Calculated properties

r2SCAN run on amorphous InGaZnO4, O atom (bonded to 2 In, 1 Ga and 1 Zn; 4.00 Å from the defect) at interstitial H (charge -1; as H on metal; nearest metals Zn at 1.7 Å, In at 1.8 Å, Ga at 2.9 Å, Zn at 3.0 Å and In at 3.2 Å) (remark: not checked against measurements; a learned potential made the glass; usually not the lowest form at this charge; includes a lasting rearrangement of the glass; without the cell's charged background, about 0.2 eV higher per unit of positive charge; with the core hole its sign may differ) finished: initial-state chemical shift of the O 1s binding energy from its mean in the defect-free film = 0.02 eV, initial-state oxygen 1s core-electron binding energy minus that of the same atom without the defect = -0.04 eV